* H diffusion along the (10-11)[1-210] symmetric tilt grain boundary in hcp Ru: r2SCAN meta-GGA (remark: this method missed its lab check) activation energy including any defect formation (along [1-210]) 0.38 eV, activation energy including any defect formation (along [10-1-2]) 0.68 eV, activation energy in the easiest direction minus the bulk's -0.14 eV, activation energy in the easiest direction minus the bulk's, plus the segregation energy -0.20 eV
* Cu self-diffusion along the Σ13 (320)[001] symmetric tilt grain boundary in fcc Cu: GGA-PBEsol (remark: the same calculation in r2SCAN missed its lab check; may depend on the cell's width) activation energy including any defect formation (along [2-30]) 0.81 eV, activation energy in the easiest direction minus the bulk's -1.34 eV
* O lattice diffusion in bcc Mo: GGA-PBEsol (remark: the same calculation in r2SCAN missed its lab check; the saddle lies below the minimum in this method, so it's no true barrier) activation energy including any defect formation -0.07 eV
* grain boundary diffusion of Te along the Σ5 (310)[001] symmetric tilt grain boundary in fcc Ag: RPBE (remark: the same calculation in r2SCAN missed its lab check) activation energy including any defect formation (along [001]) 0.70 eV, activation energy including any defect formation (along [1-30]) 0.80 eV, activation energy in the easiest direction minus the bulk's -0.29 eV, activation energy in the easiest direction minus the bulk's, plus the segregation energy -0.76 eV